Calculated properties

| Formula | Symmetry | Case | Theory | Remark | Result |
|---|---|---|---|---|---|
| a-InGaZnO4 at a low density of 4.75 g/cm³ | - | O atom (neighbours Ga at 1.81 Å (which has 4 O), In at 2.12 Å (6 O), In at 2.15 Å (6 O); 1.58 Å from the defect) at an O vacancy (charge +2; the missing O was bonded to 3 In and 1 Ga; nearest metals In at 2.0 Å, Ga at 2.2 Å, In at 2.4 Å, In at 2.8 Å and Zn at 3.5 Å) | HSE06 on r2SCAN geometries | such values missed their lab check; a learned potential made the glass | C_Q (e²qQ/h) of ¹⁷O 5.49 MHz; electric-field-gradient (EFG) asymmetry η 0.32 |
| gas-phase ion-pair formation e⁻ + NEtMe2 → (CH3)2NCHCH3⁺ + H⁻ + e⁻ | - | parent molecule: ethyldimethylamine | ωB97M-V//ωB97X-D3(BJ) | not checked against measurements | thermochemical threshold E_th(0 K) 8.17 eV |
| atomic H adsorbed on Ir(111) precovered with 15.5 Zn per nm² | - | 1.03 nm² cell | r2SCAN+rVV10//rev-vdW-DF2 | the same calculation in rev-vdW-DF2 missed its lab check on clean surfaces | ΔE_form, H2(g) reference 0.28 eV; change in adsorption energy relative to the clean surface (positive = weaker binding) 0.90 eV |
| Si-O bond-breaking step in wet etching of low-k OSG (modeled by the Si(CH3)2F-OSiH3 cluster) by aqueous F⁻ | - | 3 further explicit waters, etchant at 1 mol/L, associative path | ωB97M-V/C-PCM//B3LYP-D4 | this method missed its lab check | activation free energy at 25 °C (largest rise from the reactants or any earlier minimum) 71.5 kJ/mol; lg(k/s⁻¹) per bond from Eyring theory at 25 °C and c(etchant) = 1 mol/L 0.3 |
| perovskite SrHfO3 with 1 N for O and 1 F for O in 8 formula units | - | lowest arrangement found, stress-free, space group P1, pseudocubic axes a ≤ b ≤ c | r2SCAN+rVV10 | this method missed its lab check | polar soft-mode frequency ω_SM along a 201 cm⁻¹; wavenumber of the soft transverse optical phonon polarised along b 212 cm⁻¹; soft-mode frequency ω_s in the c direction 200 cm⁻¹; relative weight of the soft mode in the phonon part of the permittivity (E ∥ a) 0.29; fraction of the b-axis ionic permittivity due to the soft mode 0.12; soft-mode fraction of the ionic dielectric tensor component ε_ion,cc 0.12 |
| amorphous mixed oxide of indium, gallium and zinc in the atomic proportions 4:2:3 | - | O atom (bonded to 2 In and 1 Zn; 2.97 Å from the defect) at an O vacancy holding one H (charge +1; as H on metal; the missing O was bonded to 2 In and 2 Zn; nearest metals Zn at 1.8 Å, Zn at 1.9 Å, In at 2.0 Å, In at 2.6 Å and In at 3.7 Å) | LAK on r2SCAN geometries | such values missed their lab check; a learned potential made the glass | C_Q (e²qQ/h) of ¹⁷O -4.76 MHz |
| an adlayer of atomic Zn on Cu(111) | - | 0.9 nm² cell | rev-vdW-DF2 | not checked against measurements; lies above a mixture of thinner and denser layers in rev-vdW-DF2 | ΔE_ads per adsorbate (mean, 4.4 nm^-2, negative = exothermic) -1.22 eV; ΔE_ads per adsorbate (mean, 6.7 nm^-2, negative = exothermic) -1.24 eV; ΔE_ads per adsorbate (mean, 8.9 nm^-2, negative = exothermic) -1.28 eV; ΔE_ads per adsorbate (mean, 11.1 nm^-2, negative = exothermic) -1.31 eV; ΔE_ads per adsorbate (mean, 13.3 nm^-2, negative = exothermic) -1.34 eV; ΔE_ads per adsorbate (mean, 15.5 nm^-2, negative = exothermic) -1.37 eV |
| hexagonal ScRh6P4 | P-6 | r2SCAN structure | LAK + Boltzmann transport with a constant mean free path | the same calculation in r2SCAN missed its lab check; so anisotropic that a polycrystal's value can lie far from the mean | low-field ordinary Hall constant at 295 K for a field applied along the a direction (positive if hole-like) -4.72 ×10⁻¹⁰ m³/C; 295 K low-field ordinary Hall coefficient (B along c, electrons negative, holes positive) 2.76 ×10⁻¹⁰ m³/C; low-field ordinary Hall constant at 295 K, averaged over field directions (positive if hole-like) -2.23 ×10⁻¹⁰ m³/C |
| reaction Rh(EtCp)(cod)* → Rh(cyclo[CCH2CH2CHCHCH2CH2CH])(EtCp)* + H* on Rh(211) | - | cod: 1,5-cyclooctadiene | harmonic transition-state theory on rev-vdW-DF2 | this method missed its lab check on barriers | base-10 logarithm of the forward reaction rate constant in s⁻¹ at 200 °C 8.9; base-10 logarithm of the forward reaction rate constant in s⁻¹ at 300 °C 9.6; base-10 logarithm of the forward reaction rate constant in s⁻¹ at 400 °C 10.1; 300 °C reverse rate constant per site at unit coverages, log10(k/s⁻¹) 4.3; log10 of the reaction probability per gas-surface collision at 300 °C 0.0 |
| otherwise pristine GaAs(001)-(2×4)β2 | - | reaction AsH3(g) + CH3* → AsH2* + CH4(g) (exchange with a surface group; the molecule's H atom bonds to the surface group's C atom, and the rest of the molecule stays on the surface) at a surface Ga atom at the trench's edge, a neighbouring As bears H, 2.55 nm² cell | RPBE//r2SCAN+rVV10 | not checked against measurements | binding energy before reaction (negative if bound) 0.00 eV; reaction energy from separated reactants to separated products -0.22 eV; reaction energy ΔE, separated reactants → adsorbed products (before desorption) -0.08 eV; desorption energy of the gaseous product -0.14 eV |
| amorphous In-Ga oxide (In:Ga = 1:2) | - | O atom (bonded to 3 Ga; to 2 Ga without the defect; 3.29 Å from the defect) at an O vacancy (charge +2; the missing O was bonded to 2 In and 2 Ga; nearest metals In at 2.1 Å, Ga at 2.4 Å, Ga at 2.5 Å, In at 2.5 Å and Ga at 3.6 Å) | DFT (r2SCAN) | such values missed their lab check; a learned potential made the glass | C_Q (e²qQ/h) of ¹⁷O 5.30 MHz; electric-field-gradient (EFG) asymmetry η 0.53 |
| α-cristobalite SiO2(101) surface with 4.9 single silanols/nm² | - | etch step (*O)3SnF + HF(g) → (*O)2SnF2···*OH (HF adding across the Sn-O back bond; Sn in place of the reacting Si atom), 1.63 nm² cell | r2SCAN+rVV10 | - | change in outward dipole moment per cell from the initial surface to the adsorbed products -0.17 e Å |
| amorphous Si3N4 with 4.3 NH2 and 4.3 NH per nm² | - | reaction N-H* + AlCl3 → N-AlCl2* + HCl, 1.16 nm² cell | rev-vdW-DF2//r2SCAN+rVV10 | r2SCAN+rVV10 missed its lab check on barriers; its edge-sharing tetrahedra may be unusually reactive; one patch of a glass that a learned potential made; the slab has a lower form | activation energy from the adsorbed state 1.00 eV; transition-state energy relative to the separated reactants -1.34 eV |
| H_i defect in amorphous Ga-Zn oxide, cation ratio Ga:Zn = 1:1 | - | charge +1, as a hydroxyl whose O is bonded to Ga at 1.93 Å, Zn at 2.02 Å, Zn at 2.14 Å, with the next O 1.71 Å from H | DFT (r2SCAN) | a learned potential made the glass; this method's wavenumbers just missed their lab check | O-H stretching mode frequency (harmonic) 3296 cm⁻¹; interatomic distance of the O–H bond 0.983 Å; q_Bader(H) 0.62 e |
| SiBCN (amorphous, 8 at% H, model formula Si28B24N54C8H10) | - | one Ar atom | rev-vdW-DF2 on r2SCAN+rVV10 geometries | not checked against measurements; the glass is a bond-switching model; in some cells counted from a lower form of the glass | 5-cell median of the bottleneck energy on the easiest diffusion path through the glass, relative to the most stable site 1.90 eV |
| amorphous mixed oxide of indium, gallium and zinc in the atomic proportions 1:2:1 | - | O atom (bonded to 2 In and 1 Ga; 2.72 Å from the defect) at an O vacancy (charge +2; the missing O was bonded to 1 In and 2 Ga; nearest metals Ga at 2.1 Å, In at 2.4 Å, Ga at 2.5 Å, Ga at 3.2 Å and Ga at 3.4 Å) | DFT (r2SCAN) | such values missed their lab check; a learned potential made the glass | C_Q (e²qQ/h) of ¹⁷O 5.83 MHz; electric-field-gradient (EFG) asymmetry η 0.62 |
| HMe-amd adsorbed on Ni-terminated δ-Ni2Si(100) (axes b < a < c) | - | HMe-amd: N,N'-dimethylacetamidine | rev-vdW-DF2 | - | zero-point energy change on adsorption (ΔZPE) 0.08 eV; net QTAIM charge on the adsorbate 0.08 e; work function shift on adsorption at 1 adsorbate per 1.05 nm² -1.52 eV; ω_max of the adsorbate (harmonic) 3232 cm⁻¹ |
| anatase (TiO2) | - | point defect H_i | DD-RSH-CAM | this method missed its lab check on levels | 300 K emission peak width (FWHM) for capture of a VBM hole by the 0 charge state 0.70 eV |
| gas-phase reaction BBr3(thf) → BBr3 + THF | - | thf: tetrahydrofuran | a collision-limit estimate on ωB97M(2)//PBE0-D3(BJ) | not checked against measurements | upper-limit estimate of log10(k_∞ / s⁻¹) at T = 200 °C 9.5; upper-limit estimate of log10(k_∞ / s⁻¹) at T = 300 °C 11.1; upper-limit estimate of log10(k_∞ / s⁻¹) at T = 400 °C 12.2 |
| cubic Mo | Im-3m | in biaxial tension in (110), equal strains in the plane, free along its normal | DFT (PBEsol) | not checked against measurements | ideal biaxial strength (first maximum of the true stress) 23.8 GPa; engineering strain at the ideal biaxial strength 10 % |
| the reaction Al(C2H5)3* + ScI3* → Al(C2H5)3I* + ScI2* on Al/Sc-terminated Al3Sc(111) | - | - | optB88-vdW//rev-vdW-DF2 | this method puts whole depositions too far uphill | energy change of the surface reaction, each species adsorbed on its own 1.04 eV |
| zinc-blende BN | - | point defect Mg_B, charge -1, no free-carrier scattering, 1e20 defects/cm³ | HSE06 (partly with r2SCAN force constants) + T-matrix and Boltzmann transport | the same calculation in r2SCAN missed its lab check on dopants that give free carriers | LTC at room temperature with the defect modelled solely by its mass difference ΔM 640 W/(m·K) |
| transformation of Cl2 plus Ga(OH)2(PH2)(H2O) into PH2Cl plus GaCl(OH)2(H2O) under aqueous conditions | - | undissociated molecules at 1 mol/L in pure water, no explicit solvent | ωB97M-V/C-PCM//B3LYP-D4 | checked against only a few measurements | reaction free energy at 25 °C -268.5 kJ/mol |
| YB6 | Pm-3m | r2SCAN structure | r2SCAN + spin-orbit coupling + Boltzmann transport with a constant mean free path | not checked against measurements | orbital MR (B ⊥ I, Bλ = 100 T nm, three-axis average) 0.94 %; orbital MR (B ⊥ I, Bλ = 1000 T nm, three-axis average) 13 %; longitudinal orbital magnetoresistance Δρ/ρ at Bℓ = 100 T nm, averaged over three axes 1.1 %; longitudinal orbital magnetoresistance Δρ/ρ at Bℓ = 1000 T nm, averaged over three axes 13 % |
| CoCl2/NH3 thermal ALD process for Co on Co(0001) | - | doses: 10 Pa for 2 s then 100 Pa for 10 s, with 5 s purges | a mean-field microkinetic model on optB88-vdW//rev-vdW-DF2 (worse than guessing on published processes) | this model missed its lab check; depends on steps whose barriers are unknown; growth may be false or begin too cold, as the functionals may put it too far downhill; unlimited, CVD-like growth from an endless supply of gas | net Co gain per ALD cycle at a substrate temperature of 400 °C 1.1 atoms/nm² |
| aniline adsorbed on Si(100)-(2×1), with one Cl on each dimer atom | - | coverage 0.85 per nm², intact | RPA+rSE@PBEsol//r2SCAN+rVV10 | not checked against measurements | electronic adsorption energy ΔE_ads, exothermic negative -0.37 eV |
| stack of SiO2 on Si(111) (model 2) | - | interface 1 | TASK | one small model of the interface; the same calculation in HSE06 missed its lab check | valence-band offset between Si and amorphous SiO2, positive when the Si VBM is higher 3.57 eV; conduction-band discontinuity ΔE_c, amorphous SiO2 minus Si 3.92 eV |
| the gas-phase reaction SiH3(NiPr2) + H2O → SiH2(NiPr2)(OH) + H2 | - | - | transition-state theory on PBE0-D3(BJ) | not checked against measurements; the barrier from the reactants' complex may be much higher | log10(k′/s⁻¹), with k′ the pseudo-first-order rate constant at 100 Pa co-reactant and 200 °C -12.1; log10(k′/s⁻¹), with k′ the pseudo-first-order rate constant at 100 Pa co-reactant and 300 °C -9.7; log10(k′/s⁻¹), with k′ the pseudo-first-order rate constant at 100 Pa co-reactant and 400 °C -8.0 |
| rutile GeO2 | P4_2/mnm | N_O–H_i complex, charge +1, spin 1/2, about Cs symmetry, nucleus: Ge with 5 O at 1.87 to 1.89 Å and 1 N at 1.95 Å, 1.95 Å from the atom with the most spin | hybrid DFT (HSE06) | the isotropic part lacks core polarization | ⁷³Ge A-tensor principal component with the smallest absolute value 13.3 MHz; ⁷³Ge A-tensor principal component (second largest in magnitude) 13.3 MHz; largest-magnitude principal value of the ⁷³Ge hyperfine tensor 14.5 MHz |
| amorphous mixed oxide of indium, gallium and zinc in the atomic proportions 10:1:1 | - | O atom (bonded to 2 In, 1 Ga and 1 Zn; 2.48 Å from the defect) at interstitial H (charge -1; as a hydroxyl; nearest metals In at 2.6 Å, Ga at 2.7 Å, In at 2.7 Å, In at 2.7 Å and In at 2.8 Å) | DFT (r2SCAN) | not checked against measurements; a learned potential made the glass; it may ionize in a larger cell; metals trap two of the electrons, and in HSE06 such forms are almost never as stable as charge +1; without the cell's charged background, about 0.2 eV higher per unit of positive charge; with the core hole its sign may differ | initial-state O 1s core-level binding energy shift relative to the O average in the defect-free film 0.14 eV; ΔE_B(O 1s, initial state) with respect to the same site in the defect-free cell 0.20 eV |
| ScSi | Cmcm | Sc on Si's site paired with one Si vacancy | DFT (r2SCAN) | not checked against measurements; uses lower magnetic states in which it wasn't relaxed | migration volume ΔV_m along [010] 12.8 Å³; attempt frequency for hops along the b axis (Vineyard theory) 39 THz; magnitude of the imaginary frequency at the saddle point along b 3.7 THz |
| zinc-blende AlAs | F-43m | Ge on Al's site, charge +1 | hybrid DFT (HSE06) | - | separation between the germanium atom and each of its 4 nearest arsenic atoms 2.46 Å; radial force constant k_r between Ge and each of its 4 nearest As neighbours 6.5 eV/Å² |